First-principles data

According to r2SCAN, ScZrTiFe6 in I-4m2, #119 has a computed bandgap energy of 0.00 eV.